Calculations on migration of the complex of substitutional Cl and a vacancy on Al sites along the Σ3 (111) symmetric tilt grain boundary about [1-10] in CsCl-structured RhAl with GGA-PBEsol (remark: not checked against measurements) yield a segregation energy from the same defect in bulk RhAl (negative if bound) of -1.75 eV.